At the r2SCAN on HSE06 geometries level, N on B's site next to O on N's site in h-BN [P63/mmc] (at the measured lattice, charge 0, spin 1/2, about Cs symmetry, nucleus: B with 3 N at 1.44 to 1.45 Å, 3.25 Å from the atom with the most spin) shows a quadrupole coupling eQVzz/h of ¹¹B of 3.75 MHz and a net spin on the atom (in its Voronoi cell) of 0.001 electrons.

At the HSE level, the Na_Mg–B_Mg pair in periclase (magnesia) (charge +1, spin 1/2, about C1 symmetry, nucleus: B with 3 O at 1.38 to 1.41 Å and 3 Mg at 2.41 to 2.45 Å, part of the defect, 2.96 Å from the atom with the most spin) shows a quadrupole coupling eQVzz/h of ¹¹B of 3.51 MHz, a field-gradient asymmetry η of 0.07 and a net spin on the atom (in its Voronoi cell) of -0.001 electrons.

At the r2SCAN on HSE06 geometries level, the V_Ga–B_Ga pair in zinc-blende gallium(III) arsenide [#216] (charge 0, spin 3/2, about Cs symmetry, nucleus: B with 4 As at 2.13 to 2.16 Å, part of the defect, 2.13 Å from the atom with the most spin) (remark: the ground state is unsure) shows a quadrupole coupling eQVzz/h of ¹¹B of -0.18 MHz and a net spin on the atom (in its Voronoi cell) of 0.013 electrons.